- PW [P-6m2]: revPBE density of states within about 0.2 eV of the Fermi energy 0.372 states/eV per atom, average Fermi velocity 6.968 10⁵ m/s
- Au2SnTe3 [Imm2], (100) surface, 9.1 Å film: GGA-PBEsol density of states within about 0.2 eV of the Fermi energy 0.566 states/eV per atom
- GaInSb₂ [Cm]: GGA-PBEsol density of states within about 0.2 eV of the Fermi energy 0.411 states/eV per atom
- Al₂LaPd₂ [P4/nmm], (100) surface plane, 8.8-Å-thick slab: GGA-PBEsol density of states within about 0.2 eV of the Fermi energy 0.729 states/eV per atom
- TiMg [Pm-3m], (110) surface, 7.1 Å film: r²SCAN density of states within about 0.2 eV of the Fermi energy 1.604 states/eV per atom
- bcc Nb, (111) surface plane, 5.7-Å-thick slab: GGA-PBE density of states within about 0.2 eV of the Fermi energy 0.870 states/eV per atom
- B27 SiTi, (001) surface plane, 7.4-Å-thick slab: WC density of states within about 0.2 eV of the Fermi energy 1.033 states/eV per atom
- Ca₂N [R-3m], (11-20) surface plane, 3.6-Å-thick slab: GGA-PBE density of states within about 0.2 eV of the Fermi energy 0.285 states/eV per atom
- FeSb2, (010) film, about 13 Å thick, with Sn for the outermost Sb: GGA-PBE density of states within about 0.2 eV of the Fermi energy 0.804 states/eV per atom, spin polarization P close to the Fermi level -29.97 %, largest local spin magnetic moment μ_spin 1.646 μ_B
- AuIn₃Sn [Cm], (010) surface plane, 7.0-Å-thick slab: WC density of states within about 0.2 eV of the Fermi energy 0.398 states/eV per atom
- LaSb2 [Cmce], (110) surface, 4.5 Å film: GGA-PBE (remark: doubtful) density of states within about 0.2 eV of the Fermi energy 0.260 states/eV per atom
- TiSi2-type Ge₂Ti: LDA density of states within about 0.2 eV of the Fermi energy 0.373 states/eV per atom
- AlAsInSb [R3m]: r²SCAN density of states within about 0.2 eV of the Fermi energy 0.417 states/eV per atom, average Fermi velocity 8.203 10⁵ m/s
- CsY, (10-10) surface slab, thickness ≈ 8 Å, Na substituted for the outermost Cs: GGA-PBEsol density of states within about 0.2 eV of the Fermi energy 1.547 states/eV per atom
- CuO₂Sn [P4mm], freestanding sheet, layer count 3: r2SCAN+D3(BJ) (remark: doubtful) density of states within about 0.2 eV of the Fermi energy 0.223 states/eV per atom
- FeNi [C2], (100) surface plane, 4.0-Å-thick slab: GGA-PBEsol density of states within about 0.2 eV of the Fermi energy 0.998 states/eV per atom, spin polarization P close to the Fermi level -65.73 %, largest local spin magnetic moment μ_spin 2.810 μ_B
- CoFe [P-6m2], (11-20) surface plane, 4.9-Å-thick slab: LDA (remark: doubtful) density of states within about 0.2 eV of the Fermi energy 2.818 states/eV per atom
- ThCr2Si2-type As₂BaPd₂, (100) surface plane, 6.8-Å-thick slab: GGA-PBE (remark: doubtful) density of states within about 0.2 eV of the Fermi energy 0.581 states/eV per atom
- ZnAl [R-3m], (11-20) surface, 5.7 Å film: PBE+D3 (remark: doubtful: the k-mesh, or the interpolation on it, may be too coarse) density of states within about 0.2 eV of the Fermi energy 0.331 states/eV per atom
- Hf₄SnZn [C2/m]: LDA density of states within about 0.2 eV of the Fermi energy 0.489 states/eV per atom
- anti-rutile NTi₂, (001) surface plane, 7.5-Å-thick slab: GGA-PBE density of states within about 0.2 eV of the Fermi energy 0.947 states/eV per atom
- AuNi₂Sn [Fm-3m], (110) surface plane, 4.3-Å-thick slab: GGA-PBE (remark: doubtful) density of states within about 0.2 eV of the Fermi energy 0.646 states/eV per atom
- CSTi₄ [I-4m2]: GGA-PBE density of states within about 0.2 eV of the Fermi energy 0.563 states/eV per atom
- NbSc [P-6m2]: GGA-PBE density of states within about 0.2 eV of the Fermi energy 1.148 states/eV per atom, average Fermi velocity 2.926 10⁵ m/s
- Cr2In [I4/mmm], (110) surface, 8.5 Å film: r2SCAN+rVV10 density of states within about 0.2 eV of the Fermi energy 0.602 states/eV per atom
- C40 Si₂Ta [P6₂22], (0001) surface plane, 11.0-Å-thick slab: GGA-PBEsol density of states within about 0.2 eV of the Fermi energy 0.736 states/eV per atom
- L10 NiZn, (110) surface plane, 5.8-Å-thick slab: GGA-PBE (remark: doubtful) density of states within about 0.2 eV of the Fermi energy 0.452 states/eV per atom
- rock-salt ZrC [Fm-3m], (110) surface, 11.6 Å film: GGA-PBEsol density of states within about 0.2 eV of the Fermi energy 0.361 states/eV per atom
- MoW₄ [C2/m], (100) surface plane, 12.9-Å-thick slab: GGA-PBEsol density of states within about 0.2 eV of the Fermi energy 0.712 states/eV per atom
- AgCuRu [I4mm], (100) surface plane, 5.2-Å-thick slab: GGA-PBEsol density of states within about 0.2 eV of the Fermi energy 1.032 states/eV per atom
- NTa, (11-20) surface slab, approximately 7 Å thick: WC density of states within about 0.2 eV of the Fermi energy 0.543 states/eV per atom
- FeTi, (110) surface slab, approximately 8 Å thick: LDA density of states within about 0.2 eV of the Fermi energy 0.966 states/eV per atom